Computed values

Q: What does RPBE on rescaled rev-vdW-DF2 geometries give for the Ti_Co defect 3.8 Å beneath the Co/Si-terminated (110) surface of CoSi2 (off-site relaxation of Ti) (remark: the same calculation in rev-vdW-DF2 missed its lab check on pure metals; metastable, as the impurity lies lower away from the site)?
A: The substitution energy of Ti for Co relative to solid Ti and ferromagnetic bulk Co is 1.83 eV.

Q: What does HSE06 (relaxed in HSE06) + transition-state theory with r2SCAN prefactors give for one H atom captured in an O vacancy in a-InGaSnO_x (In:Ga:Sn = 4:1:1) (site mean) (remark: a learned potential made the glass; not checked against measurements; in r2SCAN it would probably ionise first at some sites)?
A: The log10(rate/s⁻¹) at T = 100 °C, metal-bound H hopping to another metal by the lowest-barrier path, charge +1 is -11.6, the log10(rate/s⁻¹) at T = 250 °C, metal-bound H hopping to another metal by the lowest-barrier path, charge +1 is -4.5 and the log10(rate/s⁻¹) at T = 400 °C, metal-bound H hopping to another metal by the lowest-barrier path, charge +1 is -0.6.

Task: estimate the HISS result for a near-interface V_C at the polar faces of 4H-SiC under nitrided SiO2 (3.8 Å into the 4H-SiC from interface 1, the Si face, (0001), of 4H-SiC against nitrided SiO2, at a site bonded to 4 Si) (remark: one site in one model; shallow levels aren't counted).
Answer: most stable defect charge state at the valence-band edge of 4H-SiC 2 e and stable charge q for a Fermi energy at the 4H-SiC conduction-band edge -2 e

Q: What does r²SCAN give for an O atom (bonded to 4 In; 2.69 Å from the defect) at an O vacancy holding one H (charge +1; as H on metal; the missing O was bonded to 4 In; nearest metals In at 2.1 Å, In at 2.1 Å, In at 2.4 Å, In at 2.5 Å and In at 3.5 Å) in non-crystalline In2O3 (remark: not checked against measurements; a learned potential made the glass; without the cell's charged background, about 0.2 eV higher per unit of positive charge; with the core hole its sign may differ)?
A: The O 1s binding energy shift without final-state effects, relative to the O average in the defect-free film is 0.49 eV and the initial-state chemical shift of the O 1s XPS binding energy from the same atom's defect-free value is 0.12 eV.

Task: estimate the r2SCAN+rVV10 result for the reaction Cu(tfac)* → Cu vacancy + Cu(tfac)(g) (tfac = trifluoroacetylacetonate) at a top Cu atom (originally bonded to 3 Cl) on CuCl(110) (1.60 nm² cell) (remark: not checked against measurements; the whole slab distorted, so it may not be the real surface).
Answer: energy cost of releasing the etch product from the surface into the gas phase 2.51 eV

Task: estimate the LAK on r2SCAN geometries result for a Ga atom (neighbours O at 1.80, 1.86, 1.86 and 1.87 Å; nearest metal Ga at 3.11 Å; 2.56 Å from the defect) at an O vacancy (charge +2; the missing O was bonded to 1 In and 2 Ga; nearest metals Ga at 2.6 Å, In at 2.6 Å, Ga at 2.8 Å, Ga at 3.0 Å and Ga at 3.2 Å) in amorphous In-Ga-Zn oxide (In:Ga:Zn = 1:4:1) (remark: such values missed their lab check; a learned potential made the glass).
Answer: ⁷¹Ga quadrupolar coupling constant C_Q -12.2 MHz and electric field gradient asymmetry parameter 0.27

Q: What does DD-RSH-CAM give for Sn on P's site in InAl3P4 (P-43m) (an ordered alloy) (remark: a charge may not be stable; this method missed its lab check)?
A: The ε(+1/+2) − E_v is 0.25 eV and the E_c − ε(+1/+2) is 2.29 eV.

Q: What does PBEsol on HSE06 geometries give for a Sr-for-Hf substitution adjacent to a Ti-for-Hf substitution in monoclinic HfO2 (P21/c) (charge -1, spin 1/2, about C1 symmetry, nucleus: Ti with 6 O at 1.84 to 2.17 Å, part of the defect, 2.85 Å from the atom with the most spin) (remark: transition-metal guests' couplings missed their lab check; this charge is never the stable one)?
A: The isotropic HFCC of titanium-47 is 1.90 MHz and the axial component of the ⁴⁷Ti hyperfine tensor, (A∥ − a_iso)/2 is -0.26 MHz.

Task: estimate the r2SCAN+rVV10 result for layered hexagonal (held flat) GaN with Ca on 16.7% of the cation sites and Zr on 16.7% of the cation sites (clamped to the wurtzite phase's (0001) plane at 0% biaxial strain, one quasi-random Ga32Ca8Zr8N48 cell).
Answer: effective coordination number of N 3.1 and mean bond length around N 1.940 Å

Q: What does r2SCAN+rVV10//rev-vdW-DF2 give for Si2H6* dissociation to SiH3SiH2* + H* on I/Mo(321) with 6.3 I atoms/nm² (surface cell area 1.11 nm²) (remark: the same calculation in rev-vdW-DF2 missed its lab check on clean surfaces' barriers; the layer rearranges into a higher form than its reference, and a lower one may exist; an adsorbate has partly split; the saddle is mainly another motion than the bond's breaking)?
A: The reverse barrier referenced to the products adsorbed separately is 1.12 eV.

Q: What does HISS give for a C-for-O substitution adjacent to a F-for-O substitution in α-quartz SiO2 (P3221) (N↑ − N↓ equivalent to 0 μB at q = +1 and 1 μB at q = 0)?
A: The ΔQ in the one-dimensional configuration coordinate diagram (+1/0) is 2.27 amu^½ Å and the largest single-atom relaxation between charge states +1 and 0 is 0.21 Å.

Task: estimate the DD-RSH-CAM result for interstitial Cu in rhombohedral LaAlO3 (R-3c) (remark: a further charge may be stable; a lower state may be missing; this method missed its lab check).
Answer: most positive thermodynamically stable charge state 3 e and lower end of the stable charge-state range 0.00 e

Q: What does PBEsol on HSE06 geometries give for a Li-for-Ga substitution in beta-Ga2O3 (C2/m) (charge +1, spin 3/2, on the Ga site with 4 O at a mean 1.84 Å, about Cs symmetry, nucleus: Ga with 6 O at 1.93 to 2.06 Å, 2.03 Å from the atom with the most spin, mean of 2 alike) (remark: the ground state is unsure)?
A: The ⁶⁹Ga quadrupolar coupling constant C_Q is 11.3 MHz and the net unpaired spin inside the atomic Voronoi polyhedron is -0.007 electrons.

Task: estimate the r²SCAN result for H interstitial defect in amorphous InGaZnO4 (realization no. 1 of the 168-atom cell, electron chemical potential at the CBM, atomic reference ½H2) (remark: a learned potential made the glass; the activation energy is too high, to judge by measurements).
Answer: sum of the lowest formation energy and the long-range migration barrier, charge +1 0.13 eV

Q: What does optB88-vdW//rev-vdW-DF2 give for atomic H adsorbed on Ru(0001) precovered with 2.9 PF3 per nm² (1.02 nm² cell) (remark: the same calculation in rev-vdW-DF2 missed its lab check on clean surfaces)?
A: The E_f [reference species: H2(g)] is -0.53 eV and the change in adsorption energy relative to the clean surface (positive = weaker binding) is 0.03 eV.

Q: What does binary-encounter-Bethe (BEB) theory on G0W0 levels//ωB97X-D3(BJ) give for gaseous CF3I (name: trifluoroiodomethane) (remark: not checked against measurements)?
A: The total electron impact ionisation cross-section at 12 eV is 0.384 Å², the total electron impact ionisation cross-section at 15 eV is 1.37 Å², the total electron impact ionisation cross-section at 20 eV is 3.07 Å², the total electron impact ionisation cross-section at 30 eV is 5.96 Å², the total electron impact ionisation cross-section at 50 eV is 8.59 Å² and the total electron impact ionisation cross-section at 70 eV is 9.39 Å².

Q: What does r2SCAN+rVV10 give for a single In adatom at a close-packed step of Ir(100)?
A: The step-foot site energy referenced to the terrace is -0.295 eV.

Task: estimate the harmonic transition-state theory on RPBE//rev-vdW-DF2 result for the reaction Al(N(CH3)2)3* → Al(N(CH3)2)2* + N(CH3)2* on Al/Sc-terminated Al3Sc(111) precovered with 15.3 Al per nm² (2.03 nm² cell) (remark: the surface itself rearranges; the layer rearranges into a higher form than its reference, and a lower one may exist; may be too fast, as any rise to the separated fragments isn't counted).
Answer: log10(k_f/s⁻¹) at 200 °C 5.5, log10(k_f/s⁻¹) at 300 °C 6.9, log10(k_f/s⁻¹) at 400 °C 7.9 and log10 of the reactive sticking coefficient at 300 °C -3.8

Task: estimate the binary-encounter-Bethe (BEB) theory on G0W0 levels//ωB97X-D3(BJ) result for gaseous MeCH=NH (name: ethanimine) (remark: not checked against measurements).
Answer: total electron impact ionisation cross-section at 12 eV 0.178 Å², total electron impact ionisation cross-section at 15 eV 0.804 Å², total electron impact ionisation cross-section at 20 eV 2.42 Å², total electron impact ionisation cross-section at 30 eV 4.94 Å², total electron impact ionisation cross-section at 50 eV 7.11 Å² and total electron impact ionisation cross-section at 70 eV 7.63 Å²

Q: What does r2SCAN+rVV10//rev-vdW-DF2 give for Al(C2H5)3_ad on the RhAl(110) facet terminated by both Al and Rh and already bearing F adatoms at an areal density of 9.9 nm⁻² (surface cell area 1.01 nm²) (remark: the same calculation in rev-vdW-DF2 missed its lab check on clean surfaces; the surface itself rearranges; the layer rearranges into a lower form than its reference; it may split as it lands; the layer has a lower arrangement that the search missed; the search may have missed a lower arrangement of the layer; may include a further rebuilding of the surface)?
A: The E_ads (negative if bound) is -2.61 eV.

Q: What does BEEF-vdW on rev-vdW-DF2 geometries give for an ordered monolayer of the carboxylic acid C7H6O2 (R-COOH → RCOO* + H*, R = phenyl, H* on a surface anion) on clean wz-ZnO(10-10) surface (coverage 2.39 molecules nm⁻², 2 per surface cell) (remark: this kind of calculation missed its lab check; such changes were mostly too negative)?
A: The coating-induced vacuum level shift without band bending is -0.74 eV.

Task: estimate the r2SCAN-D4//ωB97X-D3(BJ) result for an intermediate in the gas-phase ligand-exchange reaction CoCl2 + AlI3 → CoClI + AlClI2 (quartet, with both the old and the new bonds) (remark: not checked against measurements).
Answer: enthalpy relative to the separated reactants at 298 K -157.0 kJ/mol

Task: estimate the r2SCAN+rVV10 on rev-vdW-DF2 geometries result for an ordered monolayer of the amine C6H7N (R-NH2 → RNH2*, R = phenyl) on bare hexagonal La2O3(0001) (remark: not checked against measurements; a small difference, which magnifies errors).
Answer: incremental reaction energy per added molecule (2.99 → 3.74 nm⁻², negative if exothermic) -1.1 eV and incremental reaction energy per added molecule (3.74 → 4.99 nm⁻², negative if exothermic) -0.3 eV

Q: What does GGA-PBEsol give for the band of the symmetric C-H stretch of CH3 bonded to Si (2 modes per cell) at the reacting site after the step SiMe2(NMe2)2 → SiMe2(NMe2)* + NMe2* on bare α-Al2O3(0001) slab (cell area 1.4 nm²) (remark: not checked against measurements; other bonds also changed, which the equation doesn't show; the product may have lower forms)?
A: The infrared intensity per cell for polarization perpendicular to the surface is 12 km/mol.

Q: What does RPBE//r2SCAN+rVV10 give for the reaction N-H* + InCp → N-In* + CpH (first ligand exchange) on β-Si3N4(0001) functionalized with 6.0 NH2 and 6.0 NH per square nanometer (1.50 nm² supercell) (remark: r2SCAN+rVV10 missed its lab check on barriers)?
A: The activation energy from the adsorbed state is 1.48 eV, the transition-state energy relative to the separated reactants is 1.72 eV, the back-reaction barrier from the surface-bound products is 0.45 eV and the overall barrier E_b (biggest climb from any state to a downstream state, up to and including desorption) is 1.72 eV.

Task: estimate the r2SCAN+rVV10 result for monoclinic (P21/c) HfO2 with V on 12.5% of cation sites and N on 6.25% of anion sites (relaxed lattice parameters and positions (zero stress), one Hf28V4O60N4 SQS, no configurational averaging).
Answer: crystal density 9.512 g/cm^3 and effective polar phonon frequency 322 cm-1

Task: estimate the HSE result for Si in an interstitial position in Al7BN8 (Cm) (atomically ordered alloy) (remark: a lower state may be missing; the guest may have taken a host atom's site; the host's gap may be too narrow; not converged with the cell's size; this method missed its lab check).
Answer: ε(+2/+4) − E_v 2.05 eV and E_c − ε(+2/+4) 3.00 eV

Task: estimate the PBE0-D3(BJ)/SMD//B3LYP-D4 with 12 explicit outer waters result for the reaction [Fe(CH2N5)(H2O)5]⁺ + CH2N5⁻ ⇌ [Fe(CH2N5)2(H2O)4] + H2O in water (ligand, in any protonation state: 5-aminotetrazolate) (remark: the same calculation in ωB97M-V/SMD missed its lab check; the method's mean absolute error on like measurements is 3.3 log units).
Answer: log10 of the stability constant at 25 °C -0.8

Q: What does r2SCAN+rVV10 give for a shorted wurtzite-Al0.67Sc0.33N (0001) capacitor with Mo(110) as the lower and W(110) as the upper electrode (8 cation planes thick, ordered alloy with zigzag chains of the rarer cation, bcc Mo and bcc W strained to fit the film, abrupt single-domain model, polarized away from the top interface, planes counted from the interface that the polarization points away from) (remark: not checked against measurements)?
A: The out-of-plane polar displacement of cations relative to anions in cation layer 7 is 0.51 Å and the out-of-plane polar displacement of cations relative to anions in cation layer 8 is 0.55 Å.

Q: What does r2SCAN with HSE06 band edges give for a Na-for-Ga substitution in ordered Ga0.75Al0.25P (P-43m) (alloy with ordered site occupancies, growth conditions best suited to forming the defect, μ_Na − μ_Na(elemental) = -0.71 eV, μ_Ga − μ_Ga(elemental) = -0.74 eV) (remark: an unsure finite-size correction; not checked against measurements)?
A: The energy of formation for net charge +4 with the electron chemical potential at the VBM is 3.71 eV.

Q: What does r²SCAN give for Pbcn-phase Hf0.5Zr0.5O2 with Sr and Nb substituting 6.25% and 12.5% of the cations, respectively (relaxed lattice parameters and positions (zero stress), one Hf13Zr13Nb4Sr2O64 SQS, no configurational averaging) (remark: not checked against measurements)?
A: The total energy difference with respect to the polar Pca2_1 polymorph is 13.8 meV per formula unit.

Q: What does LAK on r2SCAN geometries give for an In atom (bonded to 6 O; 2.29 Å from the defect) at an O vacancy (charge +2; the missing O was bonded to 1 In and 2 Ga; nearest metals Ga at 1.7 Å, Ga at 2.2 Å, In at 2.3 Å, Zn at 3.1 Å and In at 3.3 Å) in amorphous mixed oxide of indium, gallium and zinc in the atomic proportions 2:1:1 (remark: such values missed their lab check, which had only other elements; a learned potential made the glass; includes a lasting rearrangement of the glass)?
A: The C_Q(¹¹⁵In) is 211 MHz.